Compound & System & Functional & Remark & Result \\
\hline
(2×1) Ge(100) with H on every dimer atom, one each & etch step Br(g) → Br (on its neighbour Ge), with none of the surface's bonds parted (the first reaction of Br• near the Ge-Ge back bond of (*Ge)GeBr3; once the site has reacted with 2 HBr), lateral cell area of 1.28 nm² & RPBE//r2SCAN+rVV10 & r2SCAN+rVV10 missed its lab check on barriers; a barrierless path may exist; a lower path may exist; another bond may react more easily; its electronic state is in doubt; semilocal DFT tends to lower or remove radicals' barriers; the etchant has already bound at the start; the saddle may be that of another motion & activation barrier (from the start of the path) 0.61 eV \\
reaction Al(CH3)2Cl* → Al(CH3)Cl* + CH3* on Al/Sc-terminated Al3Sc(111) precovered with 3.0 (Cp) per nm² & simulation cell of 2.03 nm² in the surface plane & harmonic transition-state theory on optB88-vdW//rev-vdW-DF2 & the same calculation in rev-vdW-DF2 missed its lab check on clean surfaces' barriers; the surface itself rearranges; may include a further rebuilding of the surface; any barrier to entering the layer is left out; may be too fast, as any rise to the separated fragments isn't counted & log10 of the reaction probability per collision from the gas (300 °C, if the layer doesn't block it) -5.9 \\
amorphous Si2N2O with 1.7 NH2, 3.4 OH and 3.4 NH per nm² & etch step (*NH)2(*O)SiF + HF(g) + NH3(g) → (*NH)(*O)SiF2 + *NH2 + NH3(g) (HF breaking the Si-N back bond, with NH3 as the proton's relay), at the Si that starts bonded to F at 1.59, O at 1.64, N at 1.69 and N at 1.71 Å, whose 1.71 Å bond breaks, 1.18 nm² cell & r2SCAN+rVV10 & not checked against measurements; a proton is already shared or passed in the adsorbed state; one patch of a glass that a learned potential made; one site of one small amorphous model; the surface is metastable, as it has a lower form & co-adsorption energy of both molecules before reaction (negative if bound) -1.63 eV \\
baddeleyite-type hafnium dioxide & (W_Hf–Si_Hf) defect complex, total spin moment of 1 μB in the +1 charge state and 2 μB in the 0 charge state, with a metastable structure in the 0 charge state & HSE06 + one-dimensional multiphonon theory & other routes probably dominate; such values missed their lab check badly, and real capture can be far faster & direct multiphonon capture cross-section at 300 K (electron capture at charge +1) 4.4e-15 cm²; direct multiphonon capture cross-section at 150 K (electron capture at charge +1) 5.1e-15 cm²; direct multiphonon capture cross-section at 450 K (electron capture at charge +1) 5.3e-15 cm²; direct multiphonon capture coefficient at 300 K (electron capture at charge +1) 4.2e-08 cm³/s; activation energy of the capture cross-section near 300 K (electron capture at charge +1) 0.01 eV \\
beta-silicon nitride & Au_i, defects of charge +1 at 1 × 10²⁰ cm⁻³, no scattering by free electrons or holes & r2SCAN + T-matrix and Boltzmann transport & this method missed its lab check on dopants that give free carriers; the defect's scattering is probably a little low; this method makes the pure crystal's conductivity far too high & mean phonon-defect scattering rate from the force-constant change alone (2 THz) 0.55 ns⁻¹; mean phonon-defect scattering rate from the force-constant change alone (3 THz) 12 ns⁻¹; mean phonon-defect scattering rate from the force-constant change alone (4 THz) 7.4 ns⁻¹; mean phonon-defect scattering rate from the force-constant change alone (6 THz) 22 ns⁻¹; mean phonon-defect scattering rate from the force-constant change alone (8 THz) 18 ns⁻¹; mean phonon-defect scattering rate from the force-constant change alone (12 THz) 37 ns⁻¹ \\
LaAlO3 in the amorphous state & reaction Al-O + CH3OH → Al-OCH3 + H-O of one molecule with one Al-O bond, scission of one typical 1.72 Å bond, first shell of attacked Al: 4 O, of departing O: 1 Al + 2 La, O-centered angles involving this bond 127° and 127° & r2SCAN+rVV10 & this method missed its lab check on reaction energies; a learned potential made the glass; other bonds change too; the search is unsure in glasses with a metal; the molecule splits at another bond first; the attacked bond doesn't fully break & free energy of reaction (each gas at 1 bar, 25 °C) 2.70 eV; free energy of reaction (each gas at 1 bar, 400 °C) 3.49 eV; free energy of reaction (each gas at 1 bar, 900 °C) 4.49 eV \\
amorphous SiO2 with 4.1 OH per nm² & band of the antisymmetric C-H stretch of CH3 bonded to N (the lower in wavenumber of 2 such; 2 modes per cell) at the reacting site before the step O-H* + (O)2Hf(C5H5)(NMe2)* → (O)3Hf(C5H5)* + HNMe2 (earlier: HfCp(NMe2)3 binds at O-H and loses NMe2 as HNMe2, then the grafted group loses NMe2 as HNMe2 to another O-H), 1.5 nm² cell & r2SCAN+rVV10 & such values missed their lab check in r2SCAN+rVV10; one small patch, and a learned potential made the glass & harmonic wavenumber (intensity-weighted mean) 3010 cm-1; anharmonic wavenumber (Morse estimate) 2879 cm-1; harmonic wavenumber with D in place of H 2227 cm-1 \\
NbI5* → NbI4* + I* elementary reaction on Si-terminated NbSi2 ((10-12) facet) with an I precoverage of 5.2 per nm² & simulation cell of 1.53 nm² in the surface plane & harmonic transition-state theory on RPBE//rev-vdW-DF2 & any barrier to entering the layer is left out; only an estimate, as no saddle converged; may be too fast, as any rise to the separated fragments isn't counted & log10 of the reaction probability per collision from the gas (300 °C, if the layer doesn't block it) -6.1 \\
tungsten substituted for ruthenium at the coincidence interface of RuAl(110) and oxygen-terminated alpha-quartz SiO2(0001) & substituting on the most open Ru site, one solute atom per 1.26 nm², matched at 10:6 surface cells, rotated by 0°, SiO2 strained by 1.1% and -1% & DFT (r2SCAN) & not checked against measurements; an idealized interface, with no sites tried inside the SiO2; the partner has distorted; may not be fully relaxed; the host has moments that may be an artifact; the interface was relaxed in a higher electronic state & segregation energy from a substitutional site in bulk RuAl (negative if bound) -0.97 eV \\
amorphous indium gallium zinc oxide with an atomic ratio of In:Ga:Zn = 4:1:1 & O atom (bonded to 2 In and 1 Ga; 3.14 Å from the defect) at interstitial H (charge -1; as H on metal; nearest metals In at 1.8 Å, In at 2.1 Å, Zn at 3.0 Å, In at 3.1 Å and In at 3.4 Å) & DFT (r2SCAN) & not checked against measurements; a learned potential made the glass; usually not the lowest form at this charge; without the cell's charged background, about 0.2 eV higher per unit of positive charge; with the core hole its sign may differ & initial-state O 1s binding-energy shift (relative to its element's mean in the defect-free film) -0.54 eV; initial-state O 1s binding-energy shift (relative to the same atom without the defect) -0.16 eV \\
amorphous InGaZnO4 cooled from the melt at 3 K/ps & metal with a share of the trapped electrons at interstitial H (charge -1; with two electrons trapped on metals) & HSE06 on r2SCAN geometries & such values missed their lab check, which had only other elements; a learned potential made the glass; most sites may ionize in a larger cell; some sites aren't minima in HSE06; most sites include a lasting rearrangement of the glass; most sites are probably less stable than at charge +1 & size of the quadrupole coupling C_Q of ¹¹⁵In (mean over the 7 sites where it's bonded to 5 O) 235 MHz \\
amorphous indium gallium zinc oxide with an atomic ratio of In:Ga:Zn = 2:1:3 & H atom (neighbours Zn at 1.74 Å (which has 4 O), In at 1.82 Å (5 O); nearest O at 2.49 and 2.52 Å) at interstitial H (charge -1; as H on metal; nearest metals Zn at 1.7 Å, In at 1.8 Å, Zn at 2.7 Å, Zn at 2.8 Å and Zn at 3.0 Å) & LAK on r2SCAN geometries & such values missed their lab check, which had only other elements; a learned potential made the glass; usually not the lowest form at this charge; includes a lasting rearrangement of the glass & quadrupole coupling C_Q of ²H 0.078 MHz; field-gradient asymmetry η 0.01 \\
amorphous In-Zn mixed oxide with a molar In-to-Zn ratio of 2:1 & O atom (bonded to 3 In at 2.04 to 2.17 Å), defect-free quenched configuration #4 & LAK on r2SCAN geometries & such values missed their lab check; a learned potential made the glass & quadrupole coupling C_Q of ¹⁷O 3.75 MHz \\
MeCpH/Ir(100) & MeCpH: 1-methylcyclopentadiene & detailed balance with unit sticking on RPBE//rev-vdW-DF2 & the same calculation in rev-vdW-DF2 missed its lab check on binding energies & log10 of the desorption rate constant in s⁻¹ (200 °C) 4.8; log10 of the desorption rate constant in s⁻¹ (300 °C) 7.3; log10 of the desorption rate constant in s⁻¹ (400 °C) 9.0 \\
third transition structure for aqueous oxidation of the Ga-N bond in GaCl2(H2O)-NH2 (GaN cluster) by Br2 & 3 further explicit waters, etchant at 1 mol/L, multistep oxidation; at this point: Ga-Br forms & B3LYP-D4/C-PCM & - & Ga-N distance (bond to the leaving group) 2.119 Å; magnitude of the imaginary frequency 51 cm-1; Ga-Br distance (forming bond) 3.114 Å; angle between the forming bond and the bond to the leaving group 74 degrees \\
zincite (zinc(II) oxide) & (v_O–Li_Zn) defect complex, charge 0, spin 1/2, about Cs symmetry, nucleus: O with 4 Zn at 1.94 to 1.99 Å, 1.94 Å from the atom with the most spin, mean of 2 alike, the lower in isotropic coupling's size of 2 such & PBEsol on HSE06 geometries & this charge is never the stable one & isotropic ¹⁷O hyperfine coupling a -15.1 MHz; axial ¹⁷O hyperfine coupling b (A∥ = a + 2b) -3.07 MHz; quadrupole coupling eQVzz/h of ¹⁷O -0.96 MHz; net spin on the atom (in its Voronoi cell) 0.022 electrons \\